Calculated properties

the gas-phase reaction CH2CHCHCCCH2 → CH2CHCCCCH + H2 | ωB97M(2)//PBE0-D3(BJ) (remark: not checked against measurements) | ΔH_rxn at 298 K 135.1 kJ/mol
first intermediate in the aqueous cleavage of the Al-O bond of Al(OH)2(H2O)-OSi(OH)3 (a cluster model of a silicate of Al) by HF2⁻, 3 further explicit waters, etchant at 1 mol/L, a path on which the metal first binds the new group; at this point: with the bond whole and a new group other than water on the metal | ωB97M-V/SMD//B3LYP-D4 | Al(central)–O(leaving) Wiberg index 0.61 | q_IAO(central Al) 1.60 e | IAO partial charge of the leaving oxygen atom -1.07 e | WBI(Al–F, new bond) 0.56
antipolar orthorhombic Pbca ZrO2 with a silicon cation fraction of 6.25%, epitaxially strained to the (001) plane of the polar phase at -1% biaxial strain, in its own lowest-energy orientation, single Zr30Si2O64 SQS | HSE06 on r2SCAN+rVV10 geometries (remark: not checked against measurements) | energy relative to the polar orthorhombic Pca2_1 film 32.4 meV per formula unit
reaction Rh(hfac)* → Rh* + hfac* on Rh(111), hfac: hexafluoroacetylacetonate | harmonic transition-state theory on rev-vdW-DF2 (remark: this method missed its lab check on barriers) | base-10 logarithm of the forward reaction rate constant in s⁻¹ at 200 °C 8.2 | base-10 logarithm of the forward reaction rate constant in s⁻¹ at 300 °C 8.9 | base-10 logarithm of the forward reaction rate constant in s⁻¹ at 400 °C 9.4 | log10 k_b (s⁻¹ per site, unit coverages) at 300 °C 10.1
Co (space group Fm-3m), N–vacancy complex, FM | PBEsol on rescaled RPBE geometries (remark: not checked against measurements) | base-10 logarithm of the number of vacancies per host atom needed to bind half of the nitrogen atoms at 100 °C -6.4 | base-10 logarithm of the number of vacancies per host atom needed to bind half of the nitrogen atoms at 400 °C -3.9 | base-10 logarithm of the number of vacancies per host atom needed to bind half of the nitrogen atoms at 800 °C -2.7
SrTiO3 (perovskite, 4 f.u. cell, 1 La in place of Sr, 1 Al in place of Ti), lowest arrangement found, (001) film clamped to the lattice of LaNiO3, space group P2, pseudocubic axes a ≤ b, single domain at 0 K and fixed strain | r2SCAN+rVV10 with PBEsol's Born charges and ε∞ (remark: this method missed its lab check; for one orientation of the dopants; omits the quantum motion that keeps real SrTiO3 non-polar) | mean static relative permittivity 77.5 | out-of-plane static κ 75.3 | static κ along the a axis 60.2 | static dielectric tensor component ε_bb 97.2 | total (ionic + electronic) dielectric constant in the c direction 75.3
reaction Ni(Me-amd)* + H* → Ni* + HMe-amd* on Ni-terminated δ-Ni2Si(100) (axes b < a < c), HMe-amd: N,N'-dimethylacetamidine, Me-amd: N,N'-dimethylacetamidinate | harmonic transition-state theory on rev-vdW-DF2 (remark: this method missed its lab check on barriers; the saddle is only one stage's, and another may be higher; DFT didn't follow the whole path) | log10 of the forward rate coefficient in s⁻¹ per surface site at 200 °C, for unit coverages of the reactants 5.1 | log10 of the forward rate coefficient in s⁻¹ per surface site at 300 °C, for unit coverages of the reactants 6.5 | log10 of the forward rate coefficient in s⁻¹ per surface site at 400 °C, for unit coverages of the reactants 7.4 | log10 k_b (s⁻¹ per site, unit coverages) at 300 °C 8.0
ZrCp(NMe2)3 adsorbed on amorphous InGaZnO4 with 6.9 OH per nm², coverage 0.86 per nm², reacted: ZrC11H24N3 (with H from the surface, on Ga and O) | ωB97M-V//r2SCAN+rVV10 (remark: not checked against measurements; one small patch, and a learned potential made the glass; the surface is metastable, as it has a lower form; other products may be lower) | reactive adsorption energy relative to the gas-phase molecule (negative = exothermic) -2.56 eV
amorphous In-Ga-Zn oxide (In:Ga:Zn = 1:3:6) | DFT-r2SCAN (remark: a learned potential made the glass) | ion-clamped dielectric constant 3.93 | density 5.44 g/cm³
Li4Ba3Bi4 intermetallic (space group Immm), r2SCAN-optimized geometry with lattice parameters a < b < c | DFT-PBEsol (remark: without dispersion, so weakly bound layers or chains may lie too far apart) | (ρ₀λ)_a, constant mean free path 75.6 ×10⁻¹⁶ Ω m² | ρλ along the b axis at constant λ 47.1 ×10⁻¹⁶ Ω m² | (ρ₀λ)_c, constant mean free path 217 ×10⁻¹⁶ Ω m² | ρ·λ (constant-MFP model, with ρ taken as 3/Tr σ) 76.8 ×10⁻¹⁶ Ω m²
gaseous SiPh(OMe)2, name: dimethoxo(phenyl)silicon | binary-encounter-Bethe (BEB) theory on Hartree-Fock orbitals with an ωB97M-V threshold (remark: not checked against measurements) | total electron impact ionisation cross-section at 8 eV 0.169 Å² | total electron impact ionisation cross-section at 10 eV 0.643 Å² | total electron impact ionisation cross-section at 12 eV 1.56 Å² | total electron impact ionisation cross-section at 15 eV 3.58 Å² | total electron impact ionisation cross-section at 20 eV 8.08 Å² | total electron impact ionisation cross-section at 30 eV 15.4 Å²
Ce-doped polar orthorhombic (Pca2_1) HfO2 with Ce on 12.5% of cation sites, the dopants filling adjacent cation planes normal to the polar phase's c axis in turn, fully relaxed Hf28Ce4O64 supercell | DFT (LDA) (remark: not checked against measurements) | ⟨ε_∞⟩ 5.51
production of NH2⁻ plus AlCl2 by dissociative attachment of a free electron to vapor-phase AlCl2(NH2) | r2SCAN-D4//ωB97X-D3(BJ) (remark: not checked against measurements) | thermochemical threshold at 0 K 3.79 eV
initially clean w-ZnO(10-10) with 6.0 nm⁻² O exchanged for S, 1.34 nm² supercell | r2SCAN+rVV10 | ⟨q_Bader⟩, added S, CN_Zn = 4 -0.94 e | r(S-Zn), average bond length for added S atoms bonded to 4 Zn 2.364 Å
bcc Nb, r2SCAN-optimized geometry | DFT-PBEsol | Fermi velocity averaged over the Fermi surface 6.70 ×10⁵ m/s
the gas-phase ion-pair formation e⁻ + Ir(chd) → Ir⁻ + chd⁺ + e⁻, chd: 1,3-cyclohexadiene | B2GP-PLYP-D3(BJ)//ωB97X-D3(BJ) (remark: not checked against measurements) | thermochemical threshold at 0 K 9.08 eV
bare copper(111), reaction Mo(cht)(CO)3 → C10H7MoO3* + H* (by C-H scission; Mo(cht)(CO)3 = tricarbonyl(cycloheptatriene)molybdenum), 0.88 nm² supercell, gas pressure 10 Pa | transition-state theory on rev-vdW-DF2//r2SCAN+rVV10 (remark: this method missed its lab check on sticking probabilities; assumes that the H is carried off; crowded by its periodic images; the adsorbed molecule has a nearly broken bond) | common logarithm of the net per-site reaction rate in s⁻¹ at 150 °C, competition from other reactions ignored 1.5 | common logarithm of the net per-site reaction rate in s⁻¹ at 250 °C, competition from other reactions ignored 1.0 | common logarithm of the net per-site reaction rate in s⁻¹ at 350 °C, competition from other reactions ignored 0.6 | common logarithm of the net per-site reaction rate in s⁻¹ at 450 °C, competition from other reactions ignored 0.5
an isolated pair of neutral Cr and Mo atoms, lowest electronic state found, head-on collision, by centre-of-mass energy | scalar-relativistic MP2 (remark: not checked against measurements; less sure, as one determinant describes the pair poorly; far from CCSD(T), as second order isn't enough) | distance of closest approach at 1 eV 1.366 Å | distance of closest approach at 3 eV 1.345 Å | distance of closest approach at 10 eV 1.287 Å | distance of closest approach at 30 eV 1.173 Å
hydrogenated amorphous silicon carbonitride (SiCN:H) with 39% H (modelled as Si36N22C28H54), reaction Si-N + H2O → Si-OH + H-N of one molecule with one Si-N bond, at one 1.77 Å bond picked as typical, with the attacked Si bonded to 1 N and 3 C, and the leaving N to 3 Si at angles of 113° and 119° to the bond | transition-state theory on r2SCAN+rVV10 (remark: not checked against measurements; the glass is a bond-switching model; may be several orders of magnitude too high; no tunnelling or back reaction) | log₁₀ of the elementary-step rate constant in s⁻¹ once the molecule has reached the bond, at 25 °C -22.9 | reaction rate per bond at 25 °C in equilibrium with a gas reservoir at 1 bar (log10 of the value in s⁻¹) -22.9
gaseous ZnCl(NHMe) | PBE0-D3(BJ) | d_Zn-Cl (central atom-ligand bond) 2.074 Å | d_Zn-N (central atom-ligand bond) 1.794 Å | partial charge on the central Zn from IAO population analysis 1.33 e | net Bader charge on the Zn center 1.08 e
monoclinic Hf0.5Zr0.5O2 (P21/c) alloyed with C at 6.25% of the metal sites, fully relaxed, single Hf15Zr15C2O64 SQS | DFT (LDA) (remark: not checked against measurements) | ⟨ε_∞⟩ 4.95
(103) twin boundary of monoclinic HfO2 | DFT-PBEsol (remark: from thin grains and few k-points, so it can be tenths of an eV off; the two grains' band edges are offset, which narrows the gap; a lower structure may exist; may depend on the cell's size) | E_HO − E_VBM(bulk) 0.10 eV | lowest unoccupied level minus the bulk CBM 0.32 eV
gas-phase reaction AlMeCl2 + HF → AlMeFCl + HCl | PBE0-D3(BJ) (remark: not checked against measurements; the saddle lies below the separated products; the reactants first form a complex; the barrier from the reactants' complex may be much higher) | enthalpy of activation, ΔH‡, at T = 298 K for a single step, with separated reactants as the zero of enthalpy -42.4 kJ/mol | entropic term ΔS‡ of the one-step barrier at 298 K and 1 bar, measured from separated reactants -137 J/(mol K)
ferroelectric LiNbO3 (space group R3c), Sn_Nb defect | DFT-r2SCAN | d_NN(Sn–O) at q = +3 1.94 Å | off-center distance of the Sn dopant, charge state +3 0.31 Å | d_NN(Sn–O) at q = 0 2.00 Å | off-center distance of the Sn dopant, charge state 0 0.16 Å | d_NN(Sn–O) at q = -1 2.01 Å | off-center distance of the Sn dopant, charge state -1 0.08 Å
amorphous indium-gallium oxide (3:1 In:Ga), O atom (neighbours Ga at 1.91 Å (which has 5 O), Ga at 1.92 Å (5 O), In at 2.13 Å (5 O); H at 2.28 Å; 2.28 Å from the defect) at interstitial H (charge -1; as H on metal; nearest metals In at 1.7 Å, Ga at 2.3 Å, In at 3.0 Å, Ga at 3.2 Å and Ga at 3.2 Å) | LAK on r2SCAN geometries (remark: such values missed their lab check; a learned potential made the glass; the structure isn't a minimum in HSE06; usually not the lowest form at this charge; includes a lasting rearrangement of the glass) | ¹⁷O quadrupolar coupling constant C_Q 5.97 MHz | η_Q 0.27
RhAl (space group Pm-3m), free-standing 1.16 nm diameter [100] nanowire, 24 atoms per repeat, as Al12Rh12 | DFT-r2SCAN (remark: not checked against measurements) | energy per atom relative to the bulk crystal at 0 K 0.670 eV atom⁻¹ | energy relative to bulk, normalised to the nominal surface area (T = 0 K) 2.37 J m⁻²
gas-phase dissociative ionization e⁻ + GeMe2I2 → GeMe2I + I⁺ + 2 e⁻ | B2GP-PLYP-D3(BJ)//ωB97X-D3(BJ) (remark: not checked against measurements) | thermochemical threshold at 0 K 13.22 eV
CoSi2 (cobalt silicide) (space group Fm-3m), isolated 3.99 nm thick (111) slab, 39 atomic layers, Si termination top and bottom, bulk-truncated d_12(Si–Co) = 0.77 Å | DFT-r2SCAN (remark: not checked against measurements) | energy per atom relative to the bulk crystal at 0 K 0.066 eV atom⁻¹ | energy relative to bulk, normalised to the nominal surface area (T = 0 K) 1.70 J m⁻²
amorphous indium-zinc oxide (1:5 In:Zn), Zn atom (bonded to 4 O; 3.79 Å from the defect) at interstitial H (charge -1; as a hydroxyl; nearest metals Zn at 2.3 Å, Zn at 2.3 Å, In at 2.5 Å, Zn at 2.6 Å and Zn at 2.6 Å) | HSE06 on r2SCAN geometries (remark: such values missed their lab check; a learned potential made the glass; it may ionize in a larger cell; metals trap two of the electrons, and in HSE06 such forms are almost never as stable as charge +1; includes a lasting rearrangement of the glass) | C_Q (e²qQ/h) of ⁶⁷Zn 13.9 MHz
reaction of adsorbed Ti(CH3)Cl3 with adsorbed AlCl2 to give adsorbed Ti(CH3)Cl2 and adsorbed AlCl3 on Al-terminated γ-TiAl(110) | harmonic transition-state theory on optB88-vdW//rev-vdW-DF2 (remark: the same calculation in rev-vdW-DF2 missed its lab check on barriers) | log10 of the forward rate coefficient in s⁻¹ per surface site at 200 °C, for unit coverages of the reactants 8.6 | log10 of the forward rate coefficient in s⁻¹ per surface site at 300 °C, for unit coverages of the reactants 9.3 | log10 of the forward rate coefficient in s⁻¹ per surface site at 400 °C, for unit coverages of the reactants 9.7 | log10 k_b (s⁻¹ per site, unit coverages) at 300 °C 11.6
α-quartz SiO2 (space group P3221), B on Si's site next to Ga on Si's site, charge -1, C1 symmetry, local vibrational mode: the only one, in a phonon gap | RPBE at r2SCAN's lattice (remark: its lab check passed, but had no case like this; may lie within the host's longitudinal optical band) | harmonic vibrational frequency 871 1/cm
the gas-phase ion-pair formation e⁻ + Zr(allyl)Cl3 → Zr(allyl)Cl2⁺ + Cl⁻ + e⁻ | ωB97M-V//ωB97X-D3(BJ) (remark: not checked against measurements) | thermochemical threshold at 0 K 7.72 eV